Simulation summary

According to DFT-PBE, MnIr3Si (P4/nmm) has a computed energy gap of 0.00 eV.